Computed values

- diamond-cubic Ge in Fd-3m, Mn on Ge's site, at the measured lattice, charge -1, spin 2, about Cs symmetry, nucleus: Ge with 3 Ge at 2.43 to 2.44 Å and 1 Mn at 2.46 Å, 2.46 Å from the atom with the most spin: PBEsol on HSE06 geometries (remark: the isotropic part lacks core polarization) a_iso(⁷³Ge) 1.22 MHz, anisotropic ⁷³Ge hyperfine coupling constant b (A∥ = a + 2b) 0.15 MHz